First-principles data

CaPd2Al2 (space group P4/nmm) | r²SCAN | ω_p 5.31 eV | root-mean-square Fermi velocity 6.56 ×10⁵ m/s | resistivity–mean free path product (ρλ) 12.2 ×10⁻¹⁶ Ω m² | smallest principal plasma frequency 4.38 eV | largest principal plasma frequency 5.71 eV | resistivity–mean free path product along the best axis 10.3 ×10⁻¹⁶ Ω m²
HfPdIn (space group P-62c) | r²SCAN | ω_p 1.51 eV | root-mean-square Fermi velocity 2.15 ×10⁵ m/s | resistivity–mean free path product (ρλ) 50.0 ×10⁻¹⁶ Ω m² | smallest principal plasma frequency 0.95 eV | largest principal plasma frequency 2.24 eV | resistivity–mean free path product along the best axis 25.0 ×10⁻¹⁶ Ω m²
LaMgAu2Zn (space group I-4m2) | r²SCAN | ω_p 5.37 eV | root-mean-square Fermi velocity 6.45 ×10⁵ m/s | resistivity–mean free path product (ρλ) 11.4 ×10⁻¹⁶ Ω m² | smallest principal plasma frequency 5.18 eV | largest principal plasma frequency 5.46 eV | resistivity–mean free path product along the best axis 10.8 ×10⁻¹⁶ Ω m²
CaPdZnSn2 (space group I-4m2) | r²SCAN | ω_p 5.18 eV | root-mean-square Fermi velocity 8.15 ×10⁵ m/s | resistivity–mean free path product (ρλ) 15.5 ×10⁻¹⁶ Ω m² | smallest principal plasma frequency 4.95 eV | largest principal plasma frequency 5.62 eV | resistivity–mean free path product along the best axis 12.6 ×10⁻¹⁶ Ω m²
CaAu2InGa (space group P4/nmm) | r²SCAN | ω_p 5.40 eV | root-mean-square Fermi velocity 7.94 ×10⁵ m/s | resistivity–mean free path product (ρλ) 13.9 ×10⁻¹⁶ Ω m² | smallest principal plasma frequency 2.80 eV | largest principal plasma frequency 6.31 eV | resistivity–mean free path product along the best axis 10.2 ×10⁻¹⁶ Ω m²
KMnTe2 (space group I-4m2) | r2SCAN+rVV10 | ω_p 2.48 eV | root-mean-square Fermi velocity 4.57 ×10⁵ m/s | resistivity–mean free path product (ρλ) 38.0 ×10⁻¹⁶ Ω m² | smallest principal plasma frequency 1.80 eV | largest principal plasma frequency 2.76 eV | resistivity–mean free path product along the best axis 30.9 ×10⁻¹⁶ Ω m²
Sc5InGa2 (space group I4/mcm) | r²SCAN | ω_p 1.90 eV | root-mean-square Fermi velocity 2.42 ×10⁵ m/s | resistivity–mean free path product (ρλ) 34.7 ×10⁻¹⁶ Ω m² | smallest principal plasma frequency 1.28 eV | largest principal plasma frequency 2.15 eV | resistivity–mean free path product along the best axis 27.5 ×10⁻¹⁶ Ω m²
Mg2CuGa8 (space group P4/mmm) | r²SCAN | ω_p 8.14 eV | root-mean-square Fermi velocity 11.4 ×10⁵ m/s | resistivity–mean free path product (ρλ) 8.91 ×10⁻¹⁶ Ω m² | smallest principal plasma frequency 7.57 eV | largest principal plasma frequency 8.40 eV | resistivity–mean free path product along the best axis 8.54 ×10⁻¹⁶ Ω m²
Ca3PdN (space group Pm-3m) | r²SCAN | ω_p 3.69 eV | root-mean-square Fermi velocity 4.89 ×10⁵ m/s | resistivity–mean free path product (ρλ) 20.0 ×10⁻¹⁶ Ω m²
Rb3ZnBr6 (space group Cmc21) | r2SCAN+rVV10 | ω_p 2.03 eV | root-mean-square Fermi velocity 10.5 ×10⁵ m/s | resistivity–mean free path product (ρλ) 125 ×10⁻¹⁶ Ω m² | smallest principal plasma frequency 0.00 eV | largest principal plasma frequency 3.52 eV | resistivity–mean free path product along the best axis 41.6 ×10⁻¹⁶ Ω m²
Pd6Au5Al (space group Cmmm) | r²SCAN | ω_p 5.68 eV | root-mean-square Fermi velocity 8.59 ×10⁵ m/s | resistivity–mean free path product (ρλ) 13.6 ×10⁻¹⁶ Ω m² | smallest principal plasma frequency 5.61 eV | largest principal plasma frequency 5.76 eV | resistivity–mean free path product along the best axis 13.2 ×10⁻¹⁶ Ω m²
RhPdCu3 (space group Cm) | r²SCAN | ω_p 4.16 eV | root-mean-square Fermi velocity 3.59 ×10⁵ m/s | resistivity–mean free path product (ρλ) 11.7 ×10⁻¹⁶ Ω m² | smallest principal plasma frequency 3.23 eV | largest principal plasma frequency 5.08 eV | resistivity–mean free path product along the best axis 7.77 ×10⁻¹⁶ Ω m²
Ca3MgRh (space group C2/m) | r²SCAN | ω_p 3.35 eV | root-mean-square Fermi velocity 4.75 ×10⁵ m/s | resistivity–mean free path product (ρλ) 22.3 ×10⁻¹⁶ Ω m² | smallest principal plasma frequency 2.85 eV | largest principal plasma frequency 3.67 eV | resistivity–mean free path product along the best axis 19.1 ×10⁻¹⁶ Ω m²
La6SnS4 (space group Cmcm) | r2SCAN+rVV10 | ω_p 2.40 eV | root-mean-square Fermi velocity 3.22 ×10⁵ m/s | resistivity–mean free path product (ρλ) 30.3 ×10⁻¹⁶ Ω m² | smallest principal plasma frequency 1.78 eV | largest principal plasma frequency 2.91 eV | resistivity–mean free path product along the best axis 23.4 ×10⁻¹⁶ Ω m²
Sc6AlP2Se3 (space group C2/m) | r²SCAN | ω_p 2.97 eV | root-mean-square Fermi velocity 4.54 ×10⁵ m/s | resistivity–mean free path product (ρλ) 27.0 ×10⁻¹⁶ Ω m² | smallest principal plasma frequency 2.56 eV | largest principal plasma frequency 3.19 eV | resistivity–mean free path product along the best axis 24.4 ×10⁻¹⁶ Ω m²
Y2Au3Zn4Al (space group P-4m2) | r²SCAN | ω_p 5.76 eV | root-mean-square Fermi velocity 7.35 ×10⁵ m/s | resistivity–mean free path product (ρλ) 11.4 ×10⁻¹⁶ Ω m² | smallest principal plasma frequency 4.40 eV | largest principal plasma frequency 6.33 eV | resistivity–mean free path product along the best axis 9.48 ×10⁻¹⁶ Ω m²
Sc2Rh6P (space group Fm-3m) | r²SCAN | ω_p 4.18 eV | root-mean-square Fermi velocity 3.53 ×10⁵ m/s | resistivity–mean free path product (ρλ) 10.6 ×10⁻¹⁶ Ω m²
CaPd4Ga2 (space group P42/mnm) | r²SCAN | ω_p 4.52 eV | root-mean-square Fermi velocity 5.98 ×10⁵ m/s | resistivity–mean free path product (ρλ) 15.5 ×10⁻¹⁶ Ω m² | smallest principal plasma frequency 4.13 eV | largest principal plasma frequency 5.22 eV | resistivity–mean free path product along the best axis 11.6 ×10⁻¹⁶ Ω m²
TiCo4Al5 (space group P4/mmm) | r²SCAN | ω_p 2.94 eV | root-mean-square Fermi velocity 3.05 ×10⁵ m/s | resistivity–mean free path product (ρλ) 19.3 ×10⁻¹⁶ Ω m² | smallest principal plasma frequency 2.87 eV | largest principal plasma frequency 2.98 eV | resistivity–mean free path product along the best axis 18.9 ×10⁻¹⁶ Ω m²
Sr3Ir4Zn4 (space group I-43m) | r²SCAN | ω_p 0.88 eV | root-mean-square Fermi velocity 3.19 ×10⁵ m/s | resistivity–mean free path product (ρλ) 206 ×10⁻¹⁶ Ω m²
Mg8Ga3Ge2 (space group Cmmm) | r²SCAN | ω_p 2.82 eV | root-mean-square Fermi velocity 5.63 ×10⁵ m/s | resistivity–mean free path product (ρλ) 37.4 ×10⁻¹⁶ Ω m² | smallest principal plasma frequency 1.45 eV | largest principal plasma frequency 3.45 eV | resistivity–mean free path product along the best axis 26.4 ×10⁻¹⁶ Ω m²
AgNbS2 (space group P63/mmc) | r²SCAN | ω_p 0.87 eV | root-mean-square Fermi velocity 2.50 ×10⁵ m/s | resistivity–mean free path product (ρλ) 175 ×10⁻¹⁶ Ω m² | smallest principal plasma frequency 0.82 eV | largest principal plasma frequency 0.90 eV | resistivity–mean free path product along the best axis 151 ×10⁻¹⁶ Ω m²
W2Fe3Pt4 (space group C2/m) | r²SCAN | ω_p 3.17 eV | root-mean-square Fermi velocity 3.87 ×10⁵ m/s | resistivity–mean free path product (ρλ) 20.5 ×10⁻¹⁶ Ω m² | smallest principal plasma frequency 2.91 eV | largest principal plasma frequency 3.59 eV | resistivity–mean free path product along the best axis 16.7 ×10⁻¹⁶ Ω m²
BaYbZn2Sn2 (space group P-3m1) | r²SCAN | ω_p 2.88 eV | root-mean-square Fermi velocity 5.34 ×10⁵ m/s | resistivity–mean free path product (ρλ) 33.6 ×10⁻¹⁶ Ω m² | smallest principal plasma frequency 1.78 eV | largest principal plasma frequency 3.30 eV | resistivity–mean free path product along the best axis 26.3 ×10⁻¹⁶ Ω m²
LaRhAuSn2 (space group P4/nmm) | r²SCAN | ω_p 4.58 eV | root-mean-square Fermi velocity 6.30 ×10⁵ m/s | resistivity–mean free path product (ρλ) 15.4 ×10⁻¹⁶ Ω m² | smallest principal plasma frequency 3.40 eV | largest principal plasma frequency 5.07 eV | resistivity–mean free path product along the best axis 12.8 ×10⁻¹⁶ Ω m²
CsIn2ZrCl8 (space group P-1) | r2SCAN+rVV10 | ω_p 1.19 eV | root-mean-square Fermi velocity 2.63 ×10⁵ m/s | resistivity–mean free path product (ρλ) 92.3 ×10⁻¹⁶ Ω m² | smallest principal plasma frequency 0.13 eV | largest principal plasma frequency 1.84 eV | resistivity–mean free path product along the best axis 38.3 ×10⁻¹⁶ Ω m²
WMnPd14 (space group P4/mmm) | r²SCAN | ω_p 3.86 eV | root-mean-square Fermi velocity 3.13 ×10⁵ m/s | resistivity–mean free path product (ρλ) 12.5 ×10⁻¹⁶ Ω m² | smallest principal plasma frequency 3.35 eV | largest principal plasma frequency 4.09 eV | resistivity–mean free path product along the best axis 11.7 ×10⁻¹⁶ Ω m²
In12Sn3Bi (space group P4/mmm) | r²SCAN | ω_p 7.82 eV | root-mean-square Fermi velocity 11.9 ×10⁵ m/s | resistivity–mean free path product (ρλ) 10.0 ×10⁻¹⁶ Ω m² | smallest principal plasma frequency 6.25 eV | largest principal plasma frequency 8.50 eV | resistivity–mean free path product along the best axis 8.66 ×10⁻¹⁶ Ω m²
CoNiPt2 (space group P4/mmm) | r²SCAN | ω_p 6.42 eV | root-mean-square Fermi velocity 5.39 ×10⁵ m/s | resistivity–mean free path product (ρλ) 7.93 ×10⁻¹⁶ Ω m² | smallest principal plasma frequency 6.01 eV | largest principal plasma frequency 6.61 eV | resistivity–mean free path product along the best axis 7.41 ×10⁻¹⁶ Ω m²
La4Ag2GaAl (space group R-3m) | r²SCAN | ω_p 2.48 eV | root-mean-square Fermi velocity 2.80 ×10⁵ m/s | resistivity–mean free path product (ρλ) 26.5 ×10⁻¹⁶ Ω m² | smallest principal plasma frequency 2.47 eV | largest principal plasma frequency 2.48 eV | resistivity–mean free path product along the best axis 26.4 ×10⁻¹⁶ Ω m²
MgPd12Al3 (space group P4/mmm) | r²SCAN | ω_p 4.75 eV | root-mean-square Fermi velocity 4.03 ×10⁵ m/s | resistivity–mean free path product (ρλ) 10.4 ×10⁻¹⁶ Ω m² | smallest principal plasma frequency 4.13 eV | largest principal plasma frequency 5.03 eV | resistivity–mean free path product along the best axis 9.53 ×10⁻¹⁶ Ω m²
La6Ir3Sb (space group P21/m) | r²SCAN | ω_p 1.65 eV | root-mean-square Fermi velocity 2.31 ×10⁵ m/s | resistivity–mean free path product (ρλ) 44.9 ×10⁻¹⁶ Ω m² | smallest principal plasma frequency 1.39 eV | largest principal plasma frequency 1.88 eV | resistivity–mean free path product along the best axis 34.5 ×10⁻¹⁶ Ω m²